First-principles data

## alpha-Ta2C (P-3m1, No. 164), (10-10) surface plane, 16.1 Å slab
GGA-PBE results
calculated band gap: 0.0 eV
experiment: bulk Ta2C (P-3m1): band gap 0 eV (a metal, no gap)

## monoclinic W2MoS6 (Cm, No. 8), 2D sheet, thickness 1 layer
rev-vdW-DF2 results
ionization energy: 6.0 eV

## Zn2Zr4NiPdIn2 (Amm2)
SCAN results
remark: doubtful: it includes the strain energy of another functional's geometry
mixing enthalpy with respect to Cmmm ZnZr2NiIn and Cmmm ZnZr2PdIn: 2.495 meV per atom

## MgSiN2 (P3m1), (11-20) surface, 9.3 Å film
GGA-PBE results
E_vac − E_CBM: 3.0 eV

## tetragonal HfSiO4 (I4_1/amd, No. 141), (110) surface plane, 4.6 Å slab
PBE0@PBE results
E_vac − E_CBM: 2.9 eV

## monoclinic InGaAl2Sb4 (Cm, No. 8), (010) surface plane, 11.0 Å slab
r²SCAN results
average distance from each atom to its closest neighbor: 2.675 Å
film thickness t from the outermost nuclear positions: 9.641 Å
separation of the closest pair of atoms: 2.622 Å

## wolframite-type MnMoO4, (001) surface plane, 9.9 Å slab
MACE-MPA-0 (machine-learned potential) results
remark: not the ground state
γ_surf: 0.7 J m⁻²

## trigonal GeBi3SbTe7 (P3m1, No. 156), neutral tellurium vacancy defect (Vac_{Te}) (site 3 of 7), supercell size: 36 atoms, reference: pure elements
LDA results
remark: doubtful
ΔEf: 1.7 eV

## CsK3Hg4Sb4 (P2/m), In substituting for Hg (site 1 of 2), 25% In
GGA-PBE results
a-axis lattice constant: 8.463 Å
lattice parameter b: 5.085 Å
cell length c: 10.75 Å
average distance from the dopant site to its 3 nearest neighbors: 2.877 Å
change in cell volume per atom: 2.021 %

## orthorhombic InGaN2 (Pmc2_1, No. 26), (010) surface plane, 11.8 Å slab
GGA-PBE results
γ_surf: 1.4 J m⁻²

## monoclinic Sn2PbSi3Ge6 (Cm, No. 8)
GGA-PBEsol results
DOS within ~0.4 eV of EF: 0.085 states/eV per atom
mixing enthalpy with respect to Cm SnSiGe2 and Cm PbSiGe2: 3.007 meV per atom

## rocksalt VC
GGA-PBE results
DOS within ~0.2 eV of EF: 0.546 states/eV per atom
average vF: 4.778 10⁵ m/s

## monoclinic Zr2TiNbN4 (C2/m, No. 12), (010) surface plane, 6.3 Å slab
GGA-PBE results
vacuum work function: 3.1 eV

## Al3P2As, slab model of the (100) surface, around 8 Å thick, {110} surface in the parent cubic setting
GGA-PBEsol results
ionization energy: 5.7 eV

## rhombohedral Zr2Ti2CN3 (R-3m, No. 166), hydrogen-on-nitrogen substitution (H_{N}) (next to 3 Ti and 3 Zr), 1-in-12 replacement
GGA-PBEsol results
ΔE_sub: 2.2 eV

## tetragonal Ba4F4BrClI2 (I4mm, No. 107)
SevenNet-l3i5 (machine-learned potential) results
vt (polycrystal): 1.556 km/s
elastic-constant Debye temperature TD: 168.6 K

## pyrite-type CdSe2 (Pa-3, No. 205), (001) surface plane, 10.1 Å slab
GGA-PBE results
average distance from each atom to its closest neighbor: 2.528 Å
film thickness t from the outermost nuclear positions: 8.414 Å
separation of the closest pair of atoms: 2.396 Å

## rhombohedral ScInN2 (R-3m, No. 166)
GGA-PBE results
formation energy per atom: -0.8 eV/atom

## hexagonal WN (P6_3mc, No. 186), (10-10) surface plane, 10.0 Å slab
r²SCAN results
vacuum work function: 4.8 eV
experiment: WN (phase not stated): work function 5 eV (capacitor top electrode material)

## P-AuBr, 2D sheet, 3-layer stack
SCAN results
harmonic average of the effective mass of holes over crystal directions: 0.447 m₀

## beta-Cu2HgI4, (101) surface plane, 16.7 Å slab
GGA-PBEsol results
γ_surf: 0.2 J m⁻²

## tetragonal GaAl4As5 (I-4, No. 82)
HSE results
calculated smallest direct gap: 2.521 eV

## monoclinic Ti2WSi5Ge (C2, No. 5)
r²SCAN results
mean interatomic distance between germanium and its 10 nearest neighbouring atoms: 2.669 Å
mean interatomic distance between silicon and its 10 nearest neighbouring atoms: 2.660 Å

## orthorhombic MgFeF4 (Cmmm, No. 65), (010) surface plane, 13.7 Å slab
GGA-PBEsol results
γ_surf: 0.6 J m⁻²

## HgZnSSe (P3m1)
HSE results
calculated band gap: 0.8 eV

## hexagonal HfN (P6_3/mmc, No. 194), (10-10) surface plane, 8.2 Å slab
GGA-PBE results
average distance from each atom to its closest neighbor: 2.222 Å
film thickness t from the outermost nuclear positions: 6.849 Å
separation of the closest pair of atoms: 2.186 Å

## Zr4GaAlC2 (P-6m2), neutral Ga vacancy, 32-atom cell
GGA-PBE results
mean outward relaxation of the nearest neighbours around the defect: -0.003 Å
greatest distance moved by any host atom: 0.108 Å

## tetragonal Li4PH (I4_1/a, No. 88)
HSE06@PBE results
calculated smallest direct gap: 2.419 eV

## Li2FCl (P3m1), (11-20) surface, 7.1 Å film
RPBE results
E_vac − E_CBM: 1.6 eV

## rhombohedral CaAsTe3 (R-3, No. 148)
PBE+D3(BJ) results
calculated smallest direct gap: 0.862 eV

## aktashite (Cu6Hg3As4S12), neutral arsenic antisite on the sulfur site (As_{S}) (site 4 of 4), supercell size: 25 atoms, reference: pure elements
SevenNet-l3i5 (machine-learned potential) results
ΔEf: 0.7 eV

## K3Mg2CdF9 (P-3m1)
HSEsol results
calculated band gap: 7.5 eV